Formula  Symmetry  observed  Method  Remark  Result
LiLa4RhO8  Cmmm  -  r2SCAN meta-GGA  -  largest atomic moment 1.05 μB; magnetisation 0.00 T; lead of parallel spins over the best other order -12 meV per magnetic atom
Fe3Ni2  I4/mmm  Fe0.6Ni0.4 (alloy, Fm-3m): ordered moment = 2.44 μB (polycrystal, for Fe, 298 K, disordered, neutron scattering); Fe0.6Ni0.4 (alloy, L1_0, P4/mmm): saturation magnetisation = 1.847 T (film)  r2SCAN meta-GGA  -  largest atomic moment 2.96 μB; magnetisation 2.02 T; size of the spin polarisation at Fermi level 60 %; lead of parallel spins over the best other order 63 meV per magnetic atom
Cu8Mn7PdO16  P-1  -  r2SCAN+U  the magnetic order is undecided  largest atomic moment 3.39 μB; magnetisation 0.09 T; lead of parallel spins over the best other order -25 meV per magnetic atom
inverse spinel Mn2FeO4  Imma  Mn2FeO4 (spinel): saturation moment per atom = 0.221 μB  r2SCAN meta-GGA  -  largest atomic moment 3.83 μB; magnetisation 0.61 T; size of the spin polarisation at Fermi level 100 %; lead of parallel spins over the best other order -170 meV per magnetic atom